r²SCAN with HSE06 band edges predicts that Gd on Na's site in Na3BP2 in P21/c (site 4e at 0.24 0.07 0.98, in the growth that favours it most) has a formation energy at the VBM for charge state +2 of -0.11 eV.
r2SCAN predicts that SrAu2ZnAl in I-4m2 has a main component V_zz of the EFG tensor at Au of 9.37 ×10²¹ V/m² and an Au quadrupolar asymmetry parameter η_Q of 0.36.